Calculated properties

SevenNet-l3i5 (machine-learned potential) gives trigonal Mg8 S7 Se1 (P3m1, #156) a heat of formation of -1.40 eV per atom.

DFT-PBEsol gives cubic Co3 Fe4 Pd1 (Im-3m, #229) (lattice parameters set to Fe$_4$Co$_3$Ni values) a K$_0$ of 274 GPa.